First-principles data

* manganese on Si sites in the tetragonal WSi2(110) / Ti-terminated TiN(111) coincidence interface, one impurity atom per 0.71 nm², near-coincidence match of 4:9 surface cells, in-plane rotation 0.2°, misfit accommodated by straining TiN 1.2% and 0.4%: DFT (PBEsol) (remark: the same calculation in r2SCAN missed its lab check; an idealized interface, with no sites tried inside the TiN; the conductor would break within itself first) Rice-Wang change in the work of separation per solute atom (negative if embrittling) (solute on the WSi2 fracture surface) -0.95 eV
* zinc-blende BP (F-43m), Ba-on-B substitution (Ba_{B}): r2SCAN with HSE06 band edges (remark: this method missed its lab check on levels) zero phonon line (hole capture at charge -1) 1.23 eV